Computed values

- monoclinic KSbS2(001) slab in C2/c, d_slab = 8.9 Å: PBE E_vac − E_CBM 3.20 eV
- tetragonal MgPbO2 in P4mm, two-dimensional (2D) nanosheet, 4L: HSE06@PBE (remark: doubtful) E_vac − E_CBM 2.52 eV
- Pb2CGe in R3m, (11-20) surface, 4.1 Å film: PBE E_vac − E_CBM 3.93 eV
- rhombohedral GaAl3PAs3(11-20) slab in R3m, d_slab = 8.0 Å: PBE E_vac − E_CBM 4.17 eV
- AsI3 in P-31m, sheet, 3 layers: LDA E_vac − E_CBM 4.37 eV
- hexagonal lanthanum oxysulfide(11-20) slab, d_slab = 6.1 Å: PBE E_vac − E_CBM 1.78 eV
- scheelite-type bismuth arsenate(001) slab, d_slab = 11.9 Å: HSE06@PBE E_vac − E_CBM 4.54 eV
- rock-salt lead selenide(110) slab in Fm-3m, d_slab = 8.7 Å: PBE E_vac − E_CBM 3.52 eV [measured: PbSe (Fm-3m): electron affinity 4.2 eV]
- 2H-tungsten ditelluride, two-dimensional (2D) nanosheet, 2L: LDA E_vac − E_CBM 3.88 eV
- orthorhombic lanthanum orthoantimonate(100) slab in Pbcn, d_slab = 8.1 Å: PBE E_vac − E_CBM 4.14 eV
- ScInAl2N4 in P3m1, (11-20) surface, 6.6 Å film: PBEsol E_vac − E_CBM 3.36 eV
- rhombohedral K4ZnAs2(11-20) slab in R-3m, d_slab = 14.2 Å: PBE0@PBE E_vac − E_CBM 2.01 eV
- Pb6SnGeI16, two-dimensional (2D) nanosheet: PBE E_vac − E_CBM 3.88 eV
- trigonal RbTlSnF6(11-20) slab in P3m1, d_slab = 12.4 Å: PBE E_vac − E_CBM 2.93 eV
- monoclinic CdHg2ZnS4(010) slab in Cm, d_slab = 6.2 Å: PBE+D4 E_vac − E_CBM 4.45 eV
- monoclinic Pb5Se4Te(100) slab in C2/m, d_slab = 12.6 Å: PBEsol E_vac − E_CBM 3.99 eV
- rhombohedral alumina(11-20) slab in R3m, d_slab = 9.1 Å: rVV10 E_vac − E_CBM 3.63 eV [measured: Al2O3 (phase not stated): electron affinity 1 eV]
- LaYO3 in C2/m, (010) surface, 7.6 Å film: PBEsol E_vac − E_CBM 1.39 eV
- cadmium sulfide, thin (11-20)-oriented layer, thickness ≈ 8 Å, Te substituted for the outermost S: PBEsol E_vac − E_CBM 3.81 eV
- thortveitite-type yttrium disilicate(110) slab, d_slab = 16.1 Å: HSE06@PBE E_vac − E_CBM 1.70 eV
- monoclinic Hf3ZrS5Se3 in Pm, two-dimensional (2D) nanosheet, 2L: LDA E_vac − E_CBM 5.52 eV
- trigonal manganese(III) chloride in P3212, two-dimensional (2D) nanosheet, 1L nanosheet: rVV10 (remark: not the ground state) E_vac − E_CBM 6.16 eV
- hexagonal potassium antimonide(0001) slab, d_slab = 16.0 Å: LDA E_vac − E_CBM 2.09 eV [measured: K3Sb (hexagonal, P63/mmc): electron affinity 1.6 eV (n-type)]
- trigonal InAlSeTe in P3m1, two-dimensional (2D) nanosheet, 1L nanosheet: PBE0@PBE (remark: doubtful) E_vac − E_CBM 3.54 eV